DFT results

formula; space group; method; result
tetragonal manganese orthovanadate (Mn₃V₂O₈); I4̄; r2SCAN+U shifted to the HSE06 gap; "RI (long-wavelength limit) 2.20; high-frequency dielectric constant ε∞ 4.84; n(589 nm) 2.33; birefringence Δn at long wavelengths 0.104; birefringence at 589 nm 0.129; νd 9.7"
NiAl2S4; R-3m; r2SCAN+rVV10 shifted to the HSE06 gap; "calculated absorption onset relative to the band gap 0.34 eV; optical absorption edge at 10 μm⁻¹ (direct transitions only) 2.84 eV; absorption coefficient at 589 nm from direct transitions 0.00 per μm; ideal PCE at 0.5 μm absorber thickness (direct transitions only) 12.2 %"
rhombohedral CoLaSi₂; R3̄m; DFT (r2SCAN); "Si 3p orbital occupancy per atom 2.8; silicon 3p band centre (filled states only, Fermi level at zero) -3.74 eV"
rhombohedral LiS₂Sm; R3̄m; DFT (r2SCAN); "Sm 5d orbital occupancy per atom 1.8; S 3p orbital occupancy per atom 4.9; occupied S 3p band center relative to the valence band maximum -1.69 eV"
hexagonal GaNi₆Ta; P6̄m2; DFT (r2SCAN); mean atomic volume 11.5 A^3/atom
monoclinic La₂Mn₃O₁₄Sb₃; C2/m; hybrid DFT (HSE06); calculated E_gap 2.42 eV
orthorhombic perovskite barium hafnium sulfide; -; hybrid DFT (HSE06); "calculated minimum direct band gap 1.67 eV; calculated band gap in the presence of spin-orbit coupling 1.66 eV; calculated min. direct gap (incl. SOC) 1.66 eV"
orthorhombic CuNbRhTa; Pmmm; DFT (r2SCAN); "reflectivity at 450 nm 50 %; reflectivity at 550 nm 66 %; reflectivity at 633 nm 70 %; reflectivity at 650 nm 70 %"